Within AM05, CaPd2As2 (space group I4/mmm) is found to have an electronic density of states near the Fermi level (within about 0.2 eV) of 0.373 states/eV per atom.
ScAgZnAl (space group F-43m) was studied in hybrid DFT (HSE06) (remark: doubtful: the average over energy may be far from the value at the Fermi level itself, and can even change the other way), where its electronic density of states near the Fermi level (within about 0.2 eV) equals 0.264 states/eV per atom.
Within DFT (PBEsol), MoGeO2 (space group R-3m) (remark: doubtful) is found to have an electronic density of states near the Fermi level (within about 0.2 eV) of 0.335 states/eV per atom.
La2IrNi2 (space group Immm) was studied in DFT (r2SCAN), where its electronic density of states near the Fermi level (within about 0.2 eV) equals 0.853 states/eV per atom, its ħω_p (directional average) equals 3.526 eV and its directionally averaged resistivity–mean free path product equals 13.44 10⁻¹⁶ Ω m².
Within hybrid DFT (HSE06), Y3RhIn2Al3 (space group P-62m) (remark: doubtful) is found to have an electronic density of states near the Fermi level (within about 0.2 eV) of 0.308 states/eV per atom.
ZrMo3Ge2 (space group I4mm) was studied in hybrid DFT (HSE06), where its electronic density of states near the Fermi level (within about 0.2 eV) equals 0.242 states/eV per atom.
Within hybrid DFT (HSE06), LaSc2Ga2 (space group I4/mmm) is found to have an electronic density of states near the Fermi level (within about 0.2 eV) of 0.497 states/eV per atom.
Within optPBE-vdW, W2Mo4RuCu (space group Pmmm) is found to have an electronic density of states near the Fermi level (within about 0.2 eV) of 1.146 states/eV per atom.
FeCo4Ga3 (space group P4/mmm) was studied in HSE12s, where its electronic density of states near the Fermi level (within about 0.2 eV) equals 0.244 states/eV per atom, its near-E_F spin polarization equals -23.01 % and its largest on-site spin moment equals 3.555 Bohr magnetons.
ZrWSe2Te2 (space group P-6m2) was studied in DFT (LDA), where its electronic density of states near the Fermi level (within about 0.2 eV) equals 0.633 states/eV per atom.
Ca4CoCuAg2N2 (space group I4/mmm) was studied in DFT (LDA), where its electronic density of states near the Fermi level (within about 0.2 eV) equals 0.541 states/eV per atom, its near-E_F spin polarization equals -16.51 % and its largest on-site spin moment equals 0.868 Bohr magnetons.
Within optB88-vdW, Ir2CuZn (space group P4mm) (+1.5% uniaxial strain along [100], other dimensions held) is found to have an electronic density of states near the Fermi level (within about 0.2 eV) of 0.774 states/eV per atom, a Fermi velocity averaged over the Fermi surface of 3.345 10⁵ m/s, an energy relative to the unstrained structure of 3.539 meV atom⁻¹ and a uniaxial stress (tension positive) of 5.070 GPa.
Within DFT (LDA), SiGeS2Se2 (space group P-3m1) is found to have an electronic density of states near the Fermi level (within about 0.2 eV) of 0.200 states/eV per atom.
TiMn2Ga (space group Fm-3m) (cell parameters taken from WMn2Ga) was studied in DFT (r2SCAN) (remark: doubtful), where its electronic density of states near the Fermi level (within about 0.2 eV) equals 0.710 states/eV per atom, its Fermi velocity averaged over the Fermi surface equals 4.145 10⁵ m/s, its near-E_F spin polarization equals -26.41 % and its largest on-site spin moment equals 3.238 Bohr magnetons.
CrAg5 (space group Cmmm) was studied in DFT (PBEsol), where its electronic density of states near the Fermi level (within about 0.2 eV) equals 0.358 states/eV per atom, its near-E_F spin polarization equals -9.99 %, its isotropic shear modulus μ (Hill approximation) equals 37.82 GPa, its Hill-averaged Young's modulus equals 102.2 GPa, its Poisson's ratio ν_H in the Hill approximation equals 0.352 and its longitudinal wave velocity of the polycrystalline aggregate equals 4.081 km/s.
D022 TaNi3 (space group I4/mmm) (-3.6% biaxial strain in the (001) plane, other dimensions held) was studied in BEEF-vdW, where its electronic density of states near the Fermi level (within about 0.2 eV) equals 0.353 states/eV per atom, its Fermi velocity averaged over the Fermi surface equals 4.588 10⁵ m/s, its energy relative to the unstrained structure equals 55.34 meV atom⁻¹ and its average in-plane stress (tensile positive) equals -21.25 GPa.
Within r2SCAN+SOC, CuZn3Te4 (space group P-43m) (biaxially strained by -1% in the (110) plane) is found to have an electronic density of states near the Fermi level (within about 0.2 eV) of 0.472 states/eV per atom.
Within PBEsol+SOC, HoCo3B2 (space group P6/mmm) (+1.5% axial strain in the [11-20] direction) (remark: doubtful: the cells may be in different spin or electronic states, so their differences needn't come from the stated change) is found to have an electronic density of states near the Fermi level (within about 0.2 eV) of 1.221 states/eV per atom and a maximum absolute site-resolved orbital moment m_orb of 3.197 Bohr magnetons.
Within r2SCAN+D3(BJ), Y2Cu2In (space group Immm) (on the lattice of Y2Ir2In) is found to have an electronic density of states near the Fermi level (within about 0.2 eV) of 0.717 states/eV per atom.
CSi3 (space group P-6m2) was studied in HLE17, where its electronic density of states near the Fermi level (within about 0.2 eV) equals 0.090 states/eV per atom.
La2TiNbGe2 (space group P-4m2) (biaxially strained by -1% in the (001) plane) was studied in HISS, where its electronic density of states near the Fermi level (within about 0.2 eV) equals 0.512 states/eV per atom, its energy relative to the unstrained structure equals 2.624 meV atom⁻¹ and its average in-plane stress (tensile positive) equals -1.775 GPa.
ZnTiTa (space group P4/nmm) was studied in AM05, where its electronic density of states near the Fermi level (within about 0.2 eV) equals 0.756 states/eV per atom.
TiMoRu (space group P4/nmm) was studied in MS-B86bl, where its electronic density of states near the Fermi level (within about 0.2 eV) equals 0.707 states/eV per atom.
Within DFT (PBEsol), TaW4 (space group R-3m) (+2% (11-20) biaxial strain, out-of-plane dimension fixed) is found to have an electronic density of states near the Fermi level (within about 0.2 eV) of 0.393 states/eV per atom, an energy relative to the unstrained structure of 25.32 meV atom⁻¹ and an average in-plane stress (tensile positive) of 12.16 GPa.
Within DFT (r2SCAN), NbTi2C2N (space group P3m1) (cell parameters taken from HfTi2C2N) is found to have an electronic density of states near the Fermi level (within about 0.2 eV) of 0.326 states/eV per atom, a ħω_p (directional average) of 4.852 eV, a free-carrier plasma energy in the ab plane of 5.325 eV, a Drude plasma frequency for light polarized along c of 3.730 eV, a directionally averaged resistivity–mean free path product of 12.39 10⁻¹⁶ Ω m² and a basal-plane resistivity scaling figure of merit (ρ_0λ) of 10.67 10⁻¹⁶ Ω m².
B19 MoPt was studied in DFT (PBEsol) (remark: doubtful: the average over energy may be far from the value at the Fermi level itself, and can even change the other way), where its electronic density of states near the Fermi level (within about 0.2 eV) equals 0.721 states/eV per atom.
Within DFT (r2SCAN), AgCu (space group Pm-3m) (cell parameters taken from PdCu) is found to have an electronic density of states near the Fermi level (within about 0.2 eV) of 0.278 states/eV per atom.
Within DFT (r2SCAN), NbNi4Ga (space group C2/m) (+2% (010) biaxial strain, out-of-plane dimension fixed) is found to have an electronic density of states near the Fermi level (within about 0.2 eV) of 0.705 states/eV per atom, an energy relative to the unstrained structure of 12.09 meV atom⁻¹ and an average in-plane stress (tensile positive) of 7.484 GPa.
Within MS2, BaZn2Al (space group R-3m) is found to have an electronic density of states near the Fermi level (within about 0.2 eV) of 0.632 states/eV per atom and a Fermi velocity averaged over the Fermi surface of 5.135 10⁵ m/s.
Within DFT (LDA), rhombohedral BaBiO3 (+2.25% (11-20) biaxial strain, out-of-plane dimension fixed) is found to have an electronic density of states near the Fermi level (within about 0.2 eV) of 0.087 states/eV per atom and an average in-plane stress (tensile positive) of 5.020 GPa.
Y2HfP3 (space group I4/mmm) was studied in rMS-RPBEl, where its electronic density of states near the Fermi level (within about 0.2 eV) equals 0.237 states/eV per atom.
Within SCAN, InYO2 (space group P63/mmc) is found to have an electronic density of states near the Fermi level (within about 0.2 eV) of 0.197 states/eV per atom.